Computed values

compound	space group	case	functional	remark	result
rhombohedral SrMg9Y2	R-3m, rhombohedral	neutral vacancy on the Sr sublattice, 48-site supercell	r2SCAN meta-GGA	-	density of states within about 0.4 eV of the Fermi level 0.774 states/eV per atom
Nb4ZnSnC2	P-6m2	(11-20) surface, 4.8 Å film	PBEsol+DMFT	-	theoretical band gap 0.00 eV
orthorhombic Sr2Pd4ZnP3	C222, orthorhombic	Au substitutional on Pd (site 1 of 3), sublattice concentration 1/12	rev-vdW-DF2	-	density of states within about 0.4 eV of the Fermi level 0.465 states/eV per atom
tetragonal Ta2MoGa2	P4/mbm, tetragonal	(100) slab, t_film = 6.7 Å	r2SCAN meta-GGA	-	surface energy 2.69 J/m²
trigonal Ti3TaIn2C2	P3m1, trigonal	Zr substitutional on Ta, sublattice concentration 1/4	HSE06 hybrid DFT	doubtful: it includes the strain energy of another functional's geometry	substitution energy -0.20 eV
orthorhombic BeGeN2	Pna2_1, orthorhombic	(010) slab, t_film = 5.9 Å	DFT (PBEsol)	-	electron affinity 3.65 eV
TiNbNi	Ima2	-	PET-OMat-S (machine-learned potential)	-	volume 15.2 Å³ per atom
tetragonal IrNi3CuAl5	P4mm, tetragonal	(110) slab, t_film = 8.2 Å	HSE06 hybrid DFT	doubtful: it includes the strain energy of another functional's geometry	surface energy 1.70 J/m²
tetragonal Tl2SeCl2Br4	I4/m, tetragonal	(101) slab, t_film = 5.8 Å	MACE-MPA-0 (machine-learned potential)	-	surface energy 0.04 J/m²
MgGa6Al	P4/mmm	-	PET-MAD-S 1.6 (machine-learned potential)	-	shear modulus (Hill average) 9.00 GPa; Young's modulus (Hill average) 25.50 GPa; elastic constant C11 62.60 GPa; elastic constant C12 48.81 GPa; elastic constant C13 42.59 GPa; elastic constant C33 68.80 GPa
hexagonal Zr2Si	P-62m, hexagonal	(10-10) slab, t_film = 19.0 Å	rMS-RPBEl	doubtful: it includes the strain energy of another functional's geometry	surface energy 1.94 J/m²
cubic TiIrAl3	Pm-3m, cubic	neutral Ir-on-Ti antisite, 30-site supercell	DFT (PBEsol)	-	density of states within about 0.4 eV of the Fermi level 0.685 states/eV per atom; spin polarisation near the Fermi level 0.80 %; net spin moment of the cell 0.297 μB; largest spin moment on one atom 0.158 μB